DFT results

PBEsol predicts that Sc3SnN2 (P63/mmc) has a smallest principal value of the phonon-limited resistivity tensor at 300 K of 9.29 μΩ-cm, a ρ_max/ρ_min over crystal directions of 6.77, a Ziman resistivity ρe-ph at T = 77 K of 1.28 μΩ-cm, a phonon-limited temperature coefficient of resistivity α (300 K) of 0.427 % per K, a τ_Drude(300 K) of 28.2 fs and a PBEsol plasma energy of 3.66 eV.